Computed values

crystal & space group & case & functional & remark & result \\
\hline
tetragonal Nb3Ru4Cu(1 0 0) surface & I4/mmm & 6.6 Å film & PBEsol & - & average DOS within approximately ±0.2 eV of the Fermi level 1.007 states/eV per atom \\
tetragonal IrPdGe(1 0 0) surface & P4/nmm & 7.7 Å film & WC & - & WF 4.97 eV \\
rhombohedral TlSbO3 & R-3 & neutral Tl vacancy, 30-atom cell, from the pure elements & SevenNet-l3i5 (machine-learned potential) & - & formation energy 1.89 eV \\
orthorhombic Ag2SnSeTe2 & Cmc21 & - & r2SCAN+SOC & doubtful: it includes the strain energy of another functional's geometry & formation enthalpy -0.19 eV atom⁻¹ \\
monoclinic Cd4S3Te & Pm & Tl on the Cd site (site 2 of 4), 1 in 16 & DD-RSH-CAM & doubtful & calculated largest Eg near the Fermi energy 0.643 eV \\
tetragonal Ba3Ni2O6 & I4/mmm & - & MACE-MPA-0 (machine-learned potential) & without LO-TO splitting & highest optical phonon frequency at Γ 414 cm-1 \\
Pt2NiCuAl2 & R3m & neutral Cu vacancy, 24-atom cell, from the pure elements & HSE06 & doubtful: it includes the strain energy of another functional's geometry & formation energy 0.91 eV \\
trigonal Ba3CaFe2O9 & P-3m1 & Cu on the Fe site, 1 in 6 & r²SCAN & - & total magnetization of the cell 3 Bohr magnetons; highest spin magnetic moment among all atomic sites 2.390 Bohr magnetons \\